First-principles data

r²SCAN run on tetragonal Ge2PtTh2 in P-4m2 finished: net magnetic moment = 0.0 μB/atom